crystal	method	remark	result
MoF6* → MoF5* + F* on the Si-terminated (10-11) surface of hexagonal MoSi2	rev-vdW-DF2	the surface itself rearranges	r(Mo···F) of the scissile bond in the transition structure 2.96 angstrom; modulus of the imaginary harmonic frequency of the transition structure on a rigid slab 46 cm⁻¹; Q_ads^TS (Bader, net) -2.32 e; ΔE_ZPE‡ for the forward reaction 0.01 eV
the reaction MoO2F2* + B* → MoO2F* + BF* on Mo(110)	rev-vdW-DF2	the barrier may be too low, as DFT didn't follow the whole path	r(Mo···F) of the scissile bond in the transition structure 2.05 angstrom; length of the forming F-B bond in the transition state 1.89 angstrom; modulus of the imaginary harmonic frequency of the transition structure on a rigid slab 300 cm⁻¹; Q_ads^TS (Bader, net) -2.22 e; ΔE_ZPE‡ for the forward reaction -0.01 eV